We ran ωB97M-V/SMD//B3LYP-D4 on rupture of the Si-N bond between SiF2 and NH in ring SiF2NH(SiH2NH) (cluster model of silicon nitride) by HF with H3O⁺ in water (3 extra explicit H2O, [preassociated etchant] = 1 M, associative mechanism) (remark: this method missed its lab check) and found that its Gibbs energy of the reactant complex relative to the separated reactants (25 °C) is 27.2 kJ/mol, its Gibbs energy of the first intermediate relative to the separated reactants (adduct, 25 °C) is -86.1 kJ/mol, its Gibbs energy of the second intermediate relative to the separated reactants (adduct, 25 °C) is -84.5 kJ/mol and its Gibbs energy of the product complex relative to the separated reactants (25 °C) is -143.4 kJ/mol.
We ran ωB97M-V/C-PCM//B3LYP-D4 on the aqueous cleavage of the Ge-Se bond of GeH2(OH)-SeGeH3 (a cluster model of GeSe) by HCl (3 further explicit waters, etchant at 1 mol/L, its parts already together, associative path) (remark: this method missed its lab check) and found that its Gibbs energy of the reactant complex relative to the separated reactants (25 °C) is 12.8 kJ/mol, its Gibbs energy of the intermediate relative to the separated reactants (adduct, 25 °C) is 35.8 kJ/mol, its Gibbs energy of the second transition state relative to the separated reactants (Ge-Se breaks, 25 °C) is 67.5 kJ/mol and its Gibbs energy of the product complex relative to the separated reactants (25 °C) is 30.5 kJ/mol.